1. TaZrSe₄ (space group C2/c): DFT (r2SCAN) density of states within about 0.4 eV of the Fermi energy 0.386 states/eV per atom